Computed values

## Ga4As2O9 (space group P321)
r2SCAN+rVV10 results
enthalpy of formation: -1.82 eV/atom